Calculated properties

crystal	symmetry	system	method	remark	result
scandium aluminate (ScAlO3)	R-3, No. 148	mobile electrons	HSE06 + SOC	-	thermoelectric power at 300 K and a carrier density of 1e+18 cm⁻³ -763 μV K⁻¹; thermoelectric power at 300 K and a carrier density of 1e+19 cm⁻³ -564 μV K⁻¹; thermoelectric power at 300 K and a carrier density of 1e+20 cm⁻³ -367 μV K⁻¹; thermoelectric power at 300 K and a carrier density of 1e+21 cm⁻³ -173 μV K⁻¹
Ni(VO)2(PO4)2·4H2O	I4/m	-	r2SCAN+U	-	1D u_rms(Ni) at 0 K 0.046 angstrom; 1D u_rms(V) at 0 K 0.038 angstrom; 1D u_rms(H) at 0 K 0.139 angstrom; 1D u_rms(P) at 0 K 0.040 angstrom; 1D u_rms(O) at 0 K 0.062 angstrom
Pt2AlCrO8	Immm, No. 71	-	r2SCAN	may be too low, without LO-TO splitting	frequency of the highest phonon mode 777 cm⁻¹
Sc2Te5O13	P-1, No. 2	evaluated at temperature T = 300 K	r2SCAN+rVV10	-	size of cubic forces relative to harmonic forces in per cent for classical thermal motion 15; four-phonon share of heat-carrying phonon scattering in per cent 7; coherence contribution to lattice thermal conductivity in percent 20
CdIn2GeAs4	I-42m, No. 121	-	HSE06 + SOC	-	intrinsic thermopower at 300 K -587 μV K⁻¹; intrinsic thermopower at 600 K -298 μV K⁻¹; intrinsic thermopower at 900 K -195 μV K⁻¹
tetradymite (Bi2Te2S)	-	-	r2SCAN+rVV10	-	frequency of the highest phonon mode 231 cm⁻¹; highest LO phonon frequency at Γ 228 cm⁻¹; first moment of the normalized phonon density of states 101 cm⁻¹; first-moment Debye temperature 194 K; widest phononic band gap 0 cm⁻¹; zero-point energy (ZPE) 18.8 meV/atom
LaZnAl2Si	I4mm	-	r2SCAN	-	transition temperature T_c calculated with μ* set to 0.10 3.0 K; transition temperature T_c calculated with μ* set to 0.16 1.0 K
Bi3GaS6	Cmc21, No. 36	evaluated at temperature T = 300 K	r2SCAN+rVV10	-	median heat-carrier MFP 9.4 nm; median heat-carrier speed 1.5 km s⁻¹; median lifetime of heat-carrying phonons 6.1 ps